DFT results

## monoclinic MgCd2ZnSe4 in #6, pressure: 0.5 GPa
HSE results
calculated energy gap: 2.1 eV

## trigonal Mg2Al2S3Te2 in #164, (0001) plane strained biaxially by -0.8%
HSE06+D3 results
calculated energy gap: 3.0 eV

## cubic CH4 in #217, pressure: 2 GPa
rVV10 results
calculated energy gap: 8.0 eV

## tetragonal Ni2PtPd in #123
GGA-PBEsol results
calculated energy gap: 0.0 eV